Computed values

| Compound | Case | Theory | Remark | ¹⁷O QCC (C_Q) [MHz] |
|---|---|---|---|---|
| InGaZnO4 in the amorphous phase | O atom (bonded to 3 In and 1 Ga; 3.83 Å from the defect) at an O vacancy (charge +2; the missing O was bonded to 3 In and 1 Ga; nearest metals Ga at 2.2 Å, In at 2.2 Å, In at 2.3 Å, In at 2.6 Å and Ga at 3.4 Å) | HSE06 on r2SCAN geometries | such values missed their lab check; a learned potential made the glass | 2.73 |